DFT results

(100) Cd4SnSe5 surface (#139), t_film = 8.1 Å
functional: HISS
calculated direct band gap: 2.040 eV

HfTiWGe6 (#3), neutral Ge vacancy (next to 5 Ge, 1 Hf, 1 Ti and 3 W), simulation box of 36 atoms
functional: PBEsol
DOS near EF (about ±0.4 eV): 0.381 states/eV per atom